DFT (r2SCAN) run on PbSiGe2 in P-4m2, #115, P-4m2 order finished: DOS within ~0.4 eV of E_F = 0.102 states/eV per atom